DFT results

C4N2S2BrCl (No. 62) | r²SCAN+rVV10 | formation enthalpy: 0.3 eV atom⁻¹
C28H22Cl2N2 (P-1) | r²SCAN+rVV10 | formation enthalpy: 0.0 eV atom⁻¹
Ir2La3 (No. 164) | DFT-r2SCAN | formation enthalpy: -0.7 eV atom⁻¹
NaSCN (No. 62) | DFT-r2SCAN | formation enthalpy: -0.4 eV atom⁻¹; vs experiment: formation enthalpy = -41.73 kcal/mol, or -0.4524 eV/atom (thiocyanate, 298 K)
K6SnI8 (Fm-3m) | r²SCAN+rVV10 | formation enthalpy: -1.5 eV atom⁻¹
C6H10CdCl4N2 (P21/c) | r²SCAN+rVV10 | formation enthalpy: -0.5 eV atom⁻¹
HgNiCl5 (C2/c) | r²SCAN+U+rVV10 | formation enthalpy: -0.6 eV atom⁻¹
Hf5Ge3N (No. 193) | DFT-r2SCAN | formation enthalpy: -1.1 eV atom⁻¹